DFT results

compound, space group, system, method, remark, result
LuAl intermetallic, #221, -0.8% strain applied along the [001] axis, SevenNet-l3i5 (machine-learned potential), without LO-TO splitting, highest phonon wavenumber at q = 0 (without LO–TO splitting) 237 cm-1
scandium iridium rhodium silicide ScIrRhSi2, #119, -, r²SCAN, -, lowest zone-centre optic mode frequency (negative when imaginary) 127.8 cm-1
ErAl2 intermetallic, #191, -, PBEsol+SOC, doubtful, electronic DOS in a window of about ±0.2 eV centered on the Fermi energy 2.625 states/eV per atom
beryllium zinc bromide BeZnBr4, #23, -, rVV10, -, volume 28.3 Å3/atom